| Compound | Symmetry | Functional | Result |
|---|---|---|---|
| SrPa2PuO8 | I-4m2 | DFT (r2SCAN) | magnetization M 0.33 μ_B/atom |
| C<sub>14</sub>H<sub>10</sub>F<sub>4</sub>N<sub>2</sub>O<sub>4</sub> | P-1, No. 2 | r²SCAN+rVV10 | mean atomic volume 9.4 Å³/atom |
| CuYBN | P4/nmm, No. 129 | DFT (r2SCAN) | volume-specific absorption cross-section σ<sub>abs</sub>/V of a small sphere in H₂O (400–700 nm) 36 μm²/μm³; volume-specific absorption cross-section σ<sub>abs</sub>/V of a small sphere in H₂O (700–1350 nm) 7.7 μm²/μm³ |
| C<sub>22</sub>H<sub>28</sub>N<sub>2</sub>NiO<sub>10</sub> | P-1, No. 2 | r²SCAN+rVV10 shifted to the HSE06 gap | refractive index n for 589 nm light polarised at 50° to the c axis 1.50; n (λ = 589 nm, E at 27° to b) 1.83; refractive index n for 589 nm light polarised at 40° to the c axis 2.00 |
| GdHSe | P-6m2, No. 187 | DFT (r2SCAN) | largest sphere-integrated spin magnetic moment 6.86 μ_B |
| barium platinum copper antimonide BaPtCuSb<sub>2</sub> | P4/nmm, No. 129 | DFT (r2SCAN) | zz component of the Ba electric-field-gradient tensor in its principal axis system 4.27 ×10²¹ V/m²; asymmetry parameter of the electric field gradient at Ba 0.00; abs(C<sub>Q</sub>) for Ba 24.4 MHz; Ba NQR frequency ν<sub>NQR</sub> (highest line) 12.2 MHz; zz component of the Cu electric-field-gradient tensor in its principal axis system -0.39 ×10²¹ V/m²; asymmetry parameter of the electric field gradient at Cu 0.00 |
| Na3Ho3SnS8 | R-3m | r²SCAN shifted to the HSE06 gap | n<sub>o</sub>(589 nm) 2.46; real part of the refractive index for E ∥ c at 589 nm 2.27 |
| lanthanum palladium indium phosphide La<sub>2</sub>Pd<sub>4</sub>InP<sub>3</sub> | P-4m2, No. 115 | DFT (r2SCAN) | CIELAB lightness 73; a* -5; CIE 1976 b* coordinate 3; colour coordinate C* (CIELAB) 5 |
| Mg2Rh5SiB2 | P4/mbm | DFT (r2SCAN) | real part of the dielectric function at 633 nm 4.2; imaginary permittivity ε″ at 633 nm 17 |
| lanthanum iron protactinium oxide LaFe<sub>2</sub>PaO<sub>8</sub> | I-4m2, No. 119 | r²SCAN+U | m<sub>h</sub>* (ab plane) 1.1 m₀; hole mass parallel to the c-axis 4.7 m₀ |
| Ta-V-Ir compound Ta<sub>5</sub>VIr<sub>2</sub> | P-4m2, No. 115 | DFT (r2SCAN) | free-carrier plasma frequency 3.72 eV; rms electron group velocity at E<sub>F</sub> 4.96 ×10⁵ m/s; ρλ 18.1 ×10⁻¹⁶ Ω m²; lowest Drude plasma frequency 3.71 eV; maximum plasma frequency 3.74 eV; ρλ along the most favorable axis 17.9 ×10⁻¹⁶ Ω m² |
| Ca-Mg compound Ca<sub>7</sub>Mg<sub>3</sub> | C2/m, No. 12 | DFT (r2SCAN) | maximum ρλ over the transport axes 21.4 ×10⁻¹⁶ Ω m² |
| potassium thallium fluoride K<sub>3</sub>TlF<sub>4</sub> | Amm2, No. 38 | r²SCAN shifted to the HSE06 gap with spin–orbit coupling | long-wavelength refractive index 1.61; optical dielectric constant 2.59; refractive index at 589 nm 1.64; optical birefringence (λ → ∞) 0.002; birefringence at 589 nm 0.003; Abbe no. 26 |
| iron indium plutonium oxide FeIn<sub>2</sub>PuO<sub>8</sub> | Cmmm, No. 65 | r²SCAN+U | Pu 6d electron count per atom (filled states) 1.6; barycentre of the filled part of the Pu 6d band referenced to the valence band edge E<sub>v</sub> -3.90 eV; Pu 5f electron count per atom (filled states) 4.7; barycentre of the filled part of the Pu 5f band referenced to the valence band edge E<sub>v</sub> -2.29 eV; O 2p electron count per atom (filled states) 4.7; barycentre of the filled part of the O 2p band referenced to the valence band edge E<sub>v</sub> -2.40 eV |
| lanthanum nickel copper germanide La<sub>2</sub>Ni<sub>3</sub>CuGe<sub>4</sub> | P-4m2, No. 115 | DFT (r2SCAN) | volume-specific absorption cross-section σ<sub>abs</sub>/V of a small sphere in H₂O (400–700 nm) 19 μm²/μm³; volume-specific absorption cross-section σ<sub>abs</sub>/V of a small sphere in H₂O (700–1350 nm) 7.9 μm²/μm³ |
| La3PdSn3Ge2 | P-62m | DFT (r2SCAN) | maximum ρλ over the transport axes 46.7 ×10⁻¹⁶ Ω m² |